Computed values

Task: estimate the r2SCAN meta-GGA result for a (100) slab of beta1-NiZn (No. 123) (half a plane of Ni termination above Zn).
Answer: workfunction 3.98 eV

Task: estimate the r2SCAN meta-GGA result for a (001) slab of MnTa4W (No. 123) (half a plane of Mn termination above Ta).
Answer: workfunction 3.99 eV

Q: What does r2SCAN meta-GGA give for a (110) slab of InIrY4 (No. 216) (In termination above 5 Y)?
A: The workfunction is 3.39 eV.

Q: What does r2SCAN meta-GGA give for a (001) slab of AgMg11Sr (No. 12) (2 Mg termination above 2 Mg and MgAg)?
A: The workfunction is 3.57 eV.

Q: What does r2SCAN meta-GGA give for a (010) slab of B10FeTh2 (No. 55) (B termination above B and Th)?
A: The workfunction is 4.55 eV.

Q: What does r2SCAN meta-GGA give for a (100) slab of CuGaRh2 (No. 225) (CuGa termination above 2 Rh)?
A: The workfunction is 4.02 eV.

Task: estimate the r2SCAN meta-GGA result for the (10-10) surface of LaPdCu (P-6m2) (ending in Cu over Pd).
Answer: workfunction 4.32 eV

Q: What does r2SCAN meta-GGA give for a (10-10) slab of Ge3La2Zn6 (No. 189) (Ge termination above La)?
A: The workfunction is 3.23 eV.

Q: What does r2SCAN meta-GGA give for a (22-1) slab of BaO6 (No. 15) (O termination above half a plane of O, 2 O, half a plane of O and BaO)?
A: The workfunction is 4.76 eV.

Q: What does r2SCAN meta-GGA give for a (11-21) slab of Ge2Ir3La (No. 191) (LaIr2Ge2 termination above Ir)?
A: The workfunction is 4.18 eV.

Q: What does r2SCAN meta-GGA give for a (001) slab of SiTa5 (No. 65) (half a plane of Ta2Si termination above 3 Ta)?
A: The workfunction is 3.79 eV.

Q: What does r2SCAN meta-GGA give for a (001) slab of Co3La4MnO12 (No. 2) (half a plane of O termination above 2 Co)?
A: The workfunction is 4.71 eV.

Q: What does r2SCAN meta-GGA give for a (100) slab of AlSr4Zn3 (No. 25) (Sr2Zn2 termination above Sr2ZnAl)?
A: The workfunction is 2.68 eV.

Q: What does r2SCAN meta-GGA give for a (001) slab of Al6CrTi (No. 123) (TiAl termination above 2 Al)?
A: The workfunction is 3.98 eV.

Q: What does r2SCAN meta-GGA give for the (001) surface of V2MnRu (P4/mmm) (ending in Ru over V)?
A: The workfunction is 4.10 eV.

Q: What does r2SCAN meta-GGA give for a (110) slab of Cu7Mn (No. 225) (MnCu3 termination above 4 Cu)?
A: The workfunction is 4.06 eV.

Task: estimate the r2SCAN meta-GGA result for the (011) surface of YSc2Zn (Immm) (ending in Sc over Zn).
Answer: workfunction 3.06 eV

Task: estimate the r2SCAN meta-GGA result for a (100) slab of Cu2O4Zn (No. 227) (half a plane of Zn termination above 2 O).
Answer: workfunction 5.85 eV

Q: What does r²SCAN+rVV10 give for the (001) surface of Ba2PdS3 (Immm) (ending in S over Ba)?
A: The workfunction is 4.01 eV.

Task: estimate the r2SCAN meta-GGA result for a (001) slab of MoSiZr (No. 62) (Zr termination above Si).
Answer: workfunction 4.09 eV

Task: estimate the r2SCAN meta-GGA result for a (100) slab of Cu3Au-type Ni3Pt (2 Ni termination above NiPt).
Answer: workfunction 4.89 eV

Q: What does r2SCAN meta-GGA give for the (001) surface of rutile TaO2 (P42/mnm) (ending in half a plane of TaO2 over TaO2)?
A: The workfunction is 3.33 eV.

Q: What does r2SCAN meta-GGA give for a (0001) slab of Gd2Co7-type La2Ni7 (half a plane of Ni termination above La)?
A: The workfunction is 2.73 eV.

Task: estimate the r2SCAN meta-GGA result for a (110) slab of HfN5Y4 (No. 79) (Y termination above N).
Answer: workfunction 1.85 eV

Task: estimate the r2SCAN meta-GGA result for a (100) slab of CaPtSi (No. 198) (Pt termination above Ca).
Answer: workfunction 3.60 eV

Q: What does r2SCAN meta-GGA give for a (20-1) slab of C3Cr2Sm2 (No. 12) (C termination above Cr)?
A: The workfunction is 4.31 eV.

Task: estimate the r²SCAN+rVV10 result for a (110) slab of cubic As3Yb4 (As termination above YbAs).
Answer: workfunction 4.45 eV

Q: What does r2SCAN meta-GGA give for a (110) slab of AsCr2 (No. 129) (CrAs termination above Cr)?
A: The workfunction is 4.39 eV.

Q: What does r2SCAN meta-GGA give for a (110) slab of B6Yb (No. 221) (2 B termination above 2 B)?
A: The workfunction is 5.36 eV.
Measurements on B6Yb (Pm-3m) find a work function of 3.13 eV (thermionic).

Task: estimate the r2SCAN meta-GGA result for the (110) surface of DyZn12 (I4/mmm) (ending in half a plane of Zn over 2 Zn and 2 Zn).
Answer: workfunction 4.49 eV

Q: What does r2SCAN meta-GGA give for a (01-11) slab of O9RhSr3Ti2 (No. 164) (RhTi2O6 termination above Sr3O3)?
A: The workfunction is 5.44 eV.

Task: estimate the r2SCAN meta-GGA result for the (110) surface of Cu3Sn (Cmcm) (ending in Cu over Cu, Cu, Cu, Sn, Cu and Sn).
Answer: workfunction 4.53 eV